- Pb2NiWO6 in C2/m: DFT-HSE06 theoretical band gap 3.33 eV
- trigonal ordered InTe0.5Se0.5 in P-3m1: HSE06+D3(BJ) theoretical band gap 0.92 eV
- MnPtPd2 in P4/mmm: PBEsol+SOC theoretical band gap 0.00 eV
- monoclinic Ti2WAl2 in C2/m, at a pressure of 10 GPa: HSEsol theoretical band gap 0.00 eV